We ran DFT-HSE06 on Mg2PdO4 (Cmmm) (wavelength: 193) and found that its birefringence at 193 nm on HSE06's bands is 0.974. When SrLaO2(O2) (Cm) is calculated with DFT-HSE06, the birefringence at 193 nm on HSE06's bands is 0.418 and the refractive index at 193 nm on HSE06's bands is 2.33. We ran DFT-HSE06 on AlMoO3 (P2_1/m) and found that its birefringence at 193 nm on HSE06's bands is 0.335 and its refractive index at 193 nm on HSE06's bands is 2.21. When MoO3 (Pmc2_1) is calculated with DFT-HSE06, the birefringence at 193 nm on HSE06's bands is 0.620 and the refractive index at 193 nm on HSE06's bands is 1.75. When CsSi8H (P2_1/m) is calculated with DFT-HSE06, the birefringence at 193 nm on HSE06's bands is 0.209 and the refractive index at 193 nm on HSE06's bands is 1.29.